Compound; Functional; Remark; Result
amorphous SiO2/largely crystalline HfO2 with an oxide layer of 75% Ce and 25% Eu; r2SCAN with HSE06's opening; "a learned potential made the glass; 4f levels left out"; computed VBM-to-CBM gap of the slab 2.636 eV
Sc3Si5/Si(100) contact, with In segregation; r2SCAN; -; γ_int 0.95 J/m^2
AgAlS2(103)/AgInS2(103); r2SCAN+rVV10 with dielectric-dependent hybrid r2SCAN band edges; not checked against measurements; "valence band discontinuity ΔE_v (positive if higher in AgAlS2) -0.55 eV; conduction band discontinuity ΔE_c (positive if higher in AgAlS2) 1.50 eV"
LaAl0.25Sc0.75O3–SrZr0.5Hf0.5O3 heterointerface on SrZr0.5Hf0.5O3(001); a dielectric-dependent hybrid + spin-orbit coupling; -; "valence band discontinuity ΔE_v (positive if higher in LaAl0.25Sc0.75O3) 0.505 eV; computed band gap of LaAl0.25Sc0.75O3 6.169 eV; computed band gap of SrZr0.5Hf0.5O3 6.167 eV"
Ca0.8La0.2O1.1 on a Si substrate; r2SCAN; "a learned potential made the glass; this method failed its lab check"; "dielectric film density 3.508 g/cm^3; gate dielectric optical permittivity ε_opt 3.336"
CrB/GaN(000-1) contact; r2SCAN; -; γ_int 2.45 J/m^2
Hf0.7Nb0.3O2.15 on a 4H-SiC substrate; r2SCAN with hybrid band edges; a learned potential made the glass; valence-band offset ΔE_v (hole barrier) 2.192 eV
IrSn2 on AlGaAs2(110); r2SCAN; -; γ_int 0.95 J/m^2
HfRu/AlGaN2(10-10) contact; r2SCAN; -; γ_int 1.24 J/m^2
interface between CuAu(101) and ε-TaN-structured TaN(10−11); r2SCAN+rVV10; -; "work of separation 2.71 J/m^2; metal–substrate work of adhesion W_a (not exceeding 2σ_metal) 2.71 J/m^2; interfacial distance 1.65 Å"
Ir(100)/1L MoTe2; r2SCAN+rVV10; -; "rigid work of separation 1.778 J/m^2; interlayer distance 2.439 Å; WF of the contact 5.752 eV; sheet-induced vacuum level shift -1.378 eV"
Im-3m W(111) on Pnma Sn2S3(001); r2SCAN+rVV10 with HSE06 band edges; this method failed a lab check: a barrier's change between two metals on one substrate; "n-SBH 0.75 eV; p-SBH 0.47 eV"